## perovskite YTiO3, Mg on the Y site (Mg_Y), site fraction 1/8
MACE-MPA-0 (machine-learned potential) results
substitution energy E_sub: 1.25 eV

## SrNbO3 (strontium niobium oxide) (No. 167)
optB88-vdW results
remark: doubtful
near-Fermi-level density of states (DOS, window half-width ≈ 0.4 eV): 0.302 states/eV per atom

## LaGaSe2 (lanthanum gallium selenide) (No. 63), (001) surface plane, 8.4 Å thick film
HSE06 results
ionisation energy: 3.91 eV

## YbPtBi intermetallic (No. 216), Al on the Pt site (Al_Pt), site fraction 1/16
r2SCAN results
remark: doubtful
near-Fermi-level density of states (DOS, window half-width ≈ 0.4 eV): 5.376 states/eV per atom

## FeCo2Pt intermetallic (No. 119)
EAM (force field) results
arithmetic mean of the Voigt and Reuss shear moduli: 46.59 GPa
Young's modulus (Voigt–Reuss–Hill average): 129.0 GPa
second-order elastic constant C11: 221.9 GPa
second-order elastic constant C12: 165.7 GPa
second-order elastic constant C13: 177.1 GPa
second-order elastic constant C33: 196.4 GPa

## MgSc6Cu5 intermetallic (No. 65)
HSE12 results
near-Fermi-level density of states (DOS, window half-width ≈ 0.4 eV): 0.509 states/eV per atom

## MgGa5 intermetallic (No. 12)
BEEF-vdW results
remark: doubtful: it includes the strain energy of another functional's geometry
formation energy: -0.03 eV per atom

## Ti2Rh4Ni2B (titanium rhodium nickel boride) (No. 139), vanadium on the Ti site, site fraction 1/8
rev-vdW-DF2 results
near-Fermi-level density of states (DOS, window half-width ≈ 0.4 eV): 0.597 states/eV per atom